Simulation summary

[PET-OMAD-S (machine-learned potential)] AuSbSn in P4/nmm, No. 129 (remark: doubtful: it relaxed to a cell whose proportions differ from the given one's by over 8%): volume = 23.8 Å³ per atom